Formula  Symmetry  System  Theory  Remark  Result
amorphous InGaZnO4 generated with a cooling rate of 270 K/ps  -  Zn atom (bonded to 4 O; 2.36 Å from the defect) at interstitial H (charge +1; as a hydroxyl; nearest metals Zn at 2.4 Å, In at 2.6 Å, Ga at 2.6 Å, In at 2.8 Å and In at 2.9 Å)  r²SCAN  such values missed their lab check; a learned potential made the glass  ⁶⁷Zn NQCC (C_Q) -23.9 MHz; electric-field-gradient (EFG) asymmetry η 0.82
Sr/Ta co-doped tetragonal ZrO2 (P42/nmc) with 3.12% Sr and 6.25% Ta on the cation sites  -  no applied stress, one SQS realization with cell contents Zr29Ta2SrO64  r²SCAN+rVV10  not checked against measurements  bulk modulus K (VRH) 164 GPa; modulus of rigidity (Hill average) 52 GPa
TiSi2 (titanium silicide)  Cmcm  fluorine interstitial (F_i), lowest-energy site, F coordinated by 1 Si and 2 Ti  r²SCAN  rough, from a coarse k-mesh  defect relaxation volume 15.3 Å3
Pca2₁ Hf0.5Zr0.5O2 with 6.25% Ce on the cation sites  -  zero stress, single Hf15Zr15Ce2O64 SQS, single domain, axis 1 ∥ long axis, axis 3 ∥ P (fluorite reference)  HSE  not checked against measurements  elastic stiffness coefficient c44 (Voigt notation) 91 GPa; elastic stiffness coefficient c55 (Voigt notation) 82 GPa; elastic stiffness coefficient c66 (Voigt notation) 121 GPa
otherwise H-covered Si(001)-2×1  -  band of the antisymmetric deformation of GeH3 bonded to Ge (4 modes per cell) at the reacting site after the step Ge2H6(g) → GeH3* + GeH3* (at the two atoms of one dimer (bare Ge and bare Ge)), 2.4 nm² cell  GGA-PBEsol  the product may have lower forms  ω_harm (intensity-weighted mean) 840 cm^-1
breakdown of Sc(CH3)I2 already adsorbed on Al/Sc-terminated Al3Sc(111) into ScI2* and CH3*  -  -  optB88-vdW//rev-vdW-DF2  this method puts whole depositions too far uphill  reaction energy for separately adsorbed reactants and products 0.22 eV
D022 Al3Ti(112) roughened by 0.5 monolayer of its own atoms on random lattice sites  -  mean over 2 configurations, 110 Å² surface unit cell  r²SCAN + Boltzmann transport  this method missed its lab check on pure metals  1 − p, with p the Fuchs specularity parameter (0 for specular reflection) 0.889; surface-scattering contribution to the resistivity–thickness product per surface, thick-film limit, averaged over current directions 22.46 μΩ cm nm; thickness-normalized surface resistivity contribution, Δρ·t per surface, thick film, [11-1] current direction 26.21 μΩ cm nm; thickness-normalized surface resistivity contribution, Δρ·t per surface, thick film, [1-10] current direction 18.71 μΩ cm nm
pristine iridium (111) substrate  -  Si atom (in Cl2Si; bonded to 2 Cl, and to 3 Ir of the surface) of reacted SiH2Cl2 (split into Cl2Si (on Ir) and 2 × H (on Ir)), surface coverage 0.98 nm⁻²  r²SCAN ΔSCF on r²SCAN+rVV10 geometries  not checked against measurements; other products may be lower  Si 2p3/2 core-level shift (CLS) referenced to Si with 2 H and 2 Cl neighbors in the free SiH2Cl2 molecule, with the adsorbate-free substrate's work function added -2.61 eV; Si 2p3/2 core-level shift excluding final-state screening (vs. Si coordinated to 2 H and 2 Cl in SiH2Cl2 gas, adsorbate-free substrate work function added) 0.75 eV; final-state (screening) part of the Si 2p3/2 shift (relative to Si bonded to 2 H and 2 Cl in gaseous SiH2Cl2, after adding the adsorbate-free surface's work function) -3.36 eV
TaN (tantalum nitride)  P-6m2  silicon diffusing by the vacancy mechanism, replacing nitrogen, with a nitrogen-site vacancy as its partner  r²SCAN  -  Q_B(Si, TS) from Bader charge analysis -0.34 e; local magnetic moment on Si in the transition state 0.0 μB; V_rel (saddle point) 13.6 Å3; minimum Si-N distance at the transition state 2.04 Å; minimum Si-Ta distance at the transition state 2.32 Å
Rh  Fm-3m  titanium diffusing by the vacancy mechanism, replacing rhodium, with a rhodium-site vacancy as its partner  r²SCAN  -  Q_B(Ti, TS) from Bader charge analysis 1.51 e; local magnetic moment on Ti in the transition state 0.0 μB; V_rel (saddle point) -1.1 Å3; minimum Ti-Rh distance at the transition state 2.36 Å
the reaction CH3C(CH2)NCHC* → CH2C(CH2)NCHC* + H* on Si-terminated NiSi2(111)  -  -  optB88-vdW//rev-vdW-DF2  the same calculation in rev-vdW-DF2 missed its lab check  reaction barrier measured from the adsorbed reactant 0.71 eV
intermediate in the aqueous cleavage of the Si-N bond of Si(OH)3-NHSi(OH)3 (a cluster model of silicon nitride) by HF with H3O⁺  -  3 further explicit waters, etchant at 1 mol/L, its parts already together, associative path; at this point: adduct  ωB97M-V/SMD//B3LYP-D4  -  Wiberg bond index of the Si–N bond to the leaving group 0.40; IAO partial charge of the central Si 1.92 e; IAO-derived partial atomic charge on the N being displaced -0.96 e; bond order (Wiberg) of the new Si–F linkage 0.54
4H-SiC  -  vacancy on the Si sublattice, 4H polytype, Si(h) site, q = +2, no phonon-carrier scattering, defect concentration 1×10²⁰ cm⁻³  PBEsol (partly with r²SCAN force constants) + T-matrix and Boltzmann transport  the same calculation in r2SCAN missed its lab check on dopants that give free carriers; the defect's scattering is probably a little low; the change in the bonds probably reaches beyond the atoms calculated; from a small supercell, whose images affect the defect strongly; a lower structure may have been missed; this charge state may not be the stable one; sensitive to a small gap between the defect's levels  lattice thermal conductivity perpendicular to the c axis at 300 K 130 W/m·K; lattice thermal conductivity along the c axis at 300 K 121 W/m·K
β-Si3N4  -  magnesium–hydrogen defect pair (Mg_Si–H_i), charge 0, Cs symmetry, atom: the defect's H, with 1 N and 1 Mg as neighbours  r²SCAN  -  ω_E (stiffest axis, all other atoms clamped) 3200 cm^-1; ν̃_E (intermediate-stiffness axis, all other atoms fixed) 1069 cm^-1; Einstein wavenumber along the softest principal axis (all other atoms fixed) 1037 cm^-1
Mg-doped tetragonal (P42/nmc) ZrO2 with Mg on 9.38% of cation sites and compensating vacancies on 4.69% of O sites  -  no applied stress, one SQS realization with cell contents Zr29Mg3O61  r²SCAN  not checked against measurements  smallest of the three pseudocubic lattice parameters 5.082 Å; b_pc (a_pc ≤ b_pc ≤ c_pc) 5.086 Å; length of the longest pseudocubic cell edge 5.153 Å
gas-phase reaction between Ti(CH3)Cl3 and SiH2 yielding the insertion product Ti(SiH2CH3)Cl3  -  -  ωB97X-D3(BJ)  -  entropy change from separated reactants to the transition state on the singlet potential energy surface at 298 K and 1 bar -137.0 J/(mol K); zero-point energy correction to the activation enthalpy from separated reactants (singlet pathway) 6.6 kJ mol⁻¹